Simulation summary

When Mg on In's site next to Zr on In's site in bixbyite In2O3 [Ia-3] (charge +1, spin 1/2, on the In site with 6 O at a mean 2.18 Å and the In site with 6 O at a mean 2.19 Å, about C1 symmetry, nucleus: In with 6 O at 2.12 to 2.29 Å, 2.29 Å from the atom with the most spin) is calculated with PBEsol on HSE06 geometries, the CQ(¹¹⁵In) is 152 MHz and the N↑ − N↓ in the atom's Voronoi cell is -0.004 electrons.